Task: estimate the r2SCAN meta-GGA result for the (11-20) surface of BaMgAsH in P3m1 (4.5 Å film).
Answer: surface energy per unit area 0.74 J/m^2

Task: estimate the rev-vdW-DF2 result for SiSTe in #14.
Answer: harmonic mean of the directional hole effective masses 1.295 m₀, Voigt–Reuss–Hill shear modulus 6.12 GPa, aggregate Young's modulus Y (VRH) 16.09 GPa and ν_VRH 0.315

Q: What does r2SCAN meta-GGA give for LiAg3Hg2Si2Se8 in #1 (remark: doubtful: it includes the strain energy of another functional's geometry)?
A: The E_form is -0.45 eV atom⁻¹.

Q: What does DFT-LDA give for a neutral vacancy on the Ta sublattice in Zr4TaN4 in #87 (36-atom host supercell)?
A: The near-Fermi-level density of states (DOS, window half-width ≈ 0.4 eV) is 0.330 states/eV per atom.